Calculated properties

NaMg2AlS4(100) surface (space group I-42m, no. 121), 6.0 Å thick film by BLYP => electron affinity 3.46 eV
BiRhBr6 (space group C2, no. 5), ultrathin sheet, 3 monolayers by LDA => electron affinity 5.12 eV
tetragonal BiOBr (space group P4/nmm), sheet, 1 layer by HSE06+D3 => electron affinity 4.53 eV
ordered Ga0.5Al0.5As0.5Sb0.5(010) surface (space group Pmm2, no. 25), 14.6 Å thick film by GGA-PBEsol => electron affinity 4.31 eV
Sn2PtS5Se (space group Cm, no. 8), ultrathin sheet, thickness 1 layer by vdW-DF-C09 (remark: doubtful) => electron affinity 4.87 eV
Sr2NbN3(001) surface (space group C2/c, no. 15), 12.5 Å thick film by TASK => electron affinity 0.73 eV
BaCaCdAsBi(100) surface (space group Cmc21, no. 36), 4.6 Å thick film by SG4 => electron affinity 1.87 eV
ordered In0.5Ga0.5N, slab cut parallel to the (100) plane, film thickness ca. 8 Å, Miller–Bravais indices {11-20} in the underlying hexagonal lattice by LDA => electron affinity 5.11 eV
InAl3P3As (space group Cm), (010) surface, 9.9 Å film by LDA => electron affinity 4.60 eV
arsenic(III) telluride, ultrathin sheet by GGA-PBEsol => electron affinity 4.23 eV
SiN2(110) surface (space group Pa-3, no. 205), 4.7 Å thick film by LDA => electron affinity 5.28 eV
Pb3SnSe2Te2(010) surface (space group Cm, no. 8), 11.0 Å thick film by LDA => electron affinity 4.24 eV